First-principles data

Formula; System; Functional; Remark; Result
a 3-atom Ir cluster on α-cristobalite SiO2(101) with 4.9 single silanols per nm²; unreacted with the surface; r2SCAN+rVV10; "this method missed its lab check; may include a change of the surface itself; rests on an intact structure that is metastable against reacting with the surface"; energy of the heaped or upright form less the flat-lying form -0.28 eV
InGaZnO4 (amorphous); O atom (neighbours Ga at 1.82 Å (which has 4 O), In at 2.10 Å (4 O), In at 2.11 Å (6 O)), defect-free, quenched sample 7; HSE06 ΔSCF on r2SCAN geometries; "not checked against measurements; a learned potential made the glass"; ΔBE(O 1s) relative to the O mean in the defect-free film -0.28 eV